First-principles data

We ran harmonic transition-state theory on RPBE//rev-vdW-DF2 on the reaction Si3H8* + F* → SiH3SiH2SiH2* + HF* on Ru/Si-terminated CsCl-type RuSi(110) precovered with 12.3 F per nm² (0.97 nm² cell) (remark: the surface itself rearranges; the layer rearranges into a lower form than its reference; an adsorbed state may be short-lived; it may split as it lands; the layer has a lower arrangement that the search missed; the barrier may be too high, as the path starts above the reactants' lowest state; may include a further rebuilding of the surface) and found that its log10 of the site-normalized forward rate constant in s⁻¹ at unit coverages, 200 °C is -16.8, its log10 of the site-normalized forward rate constant in s⁻¹ at unit coverages, 300 °C is -11.9 and its log10 of the site-normalized forward rate constant in s⁻¹ at unit coverages, 400 °C is -8.4.

We ran transition-state theory on RPBE with PBEsol's prefactor on an isolated Nb adatom at the A step of stepped Pt(111) (square microfacet) (remark: the same calculation in r2SCAN+rVV10 missed its lab check on barriers; the adatom is metastable, as it's lower once it enters or rearranges the surface) and found that its on-terrace surface-diffusion hopping rate per path at 25 °C is 4.1e+10 s⁻¹ and its on-terrace surface-diffusion hopping rate per path at 100 °C is 1e+11 s⁻¹.

We ran r²SCAN+rVV10 on rev-vdW-DF2 geometries on an ordered monolayer of the phosphonic acid C4H11O3P (R-PO(OH)2 → RPO3* + H2, R = butyl) on bare (111)-oriented aluminum surface (grafting density 3.63 molecules/nm², 1 per simulation cell) (remark: not checked against measurements; a thicker slab binds a little more weakly) and found that its average reaction energy per adsorbate (uncoated surface and gas as reference, negative = favourable) is -3.58 eV.

When W(100) with subsurface interstitial O (1.2 O nm⁻², minimum-energy site for 2.15 Å ≤ depth ≤ 4.3 Å) is calculated with RPBE on rescaled rev-vdW-DF2 geometries (remark: the same calculation in rev-vdW-DF2 missed its lab check on pure metals), the reaction energy for H2O(g) → O(absorbed) + H2(g) (negative if exothermic) is 3.30 eV and the energy relative to adsorbed O is 4.82 eV.

We ran TASK on O_i point defect near the interface of a-HfO2 on a-InGa3Zn2O8 (located 1.0 Å from interface 2 within a-InGa3Zn2O8, at q = +2 bonded to 1 Hf + 1 In + 2 O, at q = -2 bonded to 2 Hf + 1 In) (remark: one site in one model; the glass itself may hold the carrier; the same calculation in HSE06 missed its lab check) and found that its ε(+1/0) − E_VBM, a-InGa3Zn2O8 is 0.29 eV.

We ran rev-vdW-DF2//r²SCAN+rVV10 on the etch step *Sn + *OH + HCl(g) → *Sn-Cl + H2O(g) (HCl turning OH into H2O; once the site has reacted with 1 HCl) on pristine rutile SnO2(110) (A_cell = 1.29 nm²) (remark: not checked against measurements; a better way to the gas may need less; sensitive to the slab's thickness) and found that its desorption energy of the gas-phase product is 2.01 eV.

When an extra hydrogen atom in an interstitial position near the boundary between HfO2/SiO2 and the (001) face of Si0.75Ge0.25 strained to match silicon (0.0 Å into the Si0.75Ge0.25 from interface 1, the upper (001) face of Si0.75Ge0.25 against SiO2, bonded to 1 Ge + 1 Si at charge +1, bonded to 1 Si at charge -1, Fermi level at the VBM of Si0.75Ge0.25, against H2 molecules) is calculated with HISS (remark: one site in one model; not checked against measurements), the E_form(q = +1) is 0.26 eV, the E_form(q = 0) is 0.86 eV and the E_form(q = -1) is 1.87 eV.

We ran spin-polarized r²SCAN+rVV10 on geometries relaxed without spin on the Cr(001)/P4mm-BaTiO3(001)/Cr(001) junction in short circuit (16 cation planes thick, ending in TiO2 below and BaO above, bcc Cr strained to fit the film, abrupt single-domain model, polarized away from the top interface) (remark: the same calculation in HSE06 missed its lab check; carriers spilled into the film in r2SCAN+rVV10, so barriers and fields reflect a pinned band edge, not the interface; electrons in the film probably pin an interface's barrier) and found that its electron barrier height for polarization directed away from the interface is -0.43 eV, its E_C − E_F at the interface that the polarisation points towards is 0.02 eV, its E_F − E_V at the interface that the polarisation points away from is 2.67 eV and its hole SBH at the interface on the head side of the polarization vector is 2.22 eV.